First-principles data

| formula | case | method | remark | minimum C-Ta distance between adsorbate C and surface Ta [Å] |
|---|---|---|---|---|
| thiophene adsorbed on bare cubic TaN(100), distorted | coverage 0.65 per nm², intact | rev-vdW-DF2 | the thin slab distorts; the surface is metastable, as it has a lower form | 2.31 |